Simulation summary

formula, space group, system, theory, result
Zr4Cu, C2/m, on the lattice of Zr4Ag, r2SCAN meta-GGA, computed energy gap 0.00 eV
tetragonal Co5V4P5, I-4, -, PET-OMat-S (machine-learned potential), bulk modulus B0 179 GPa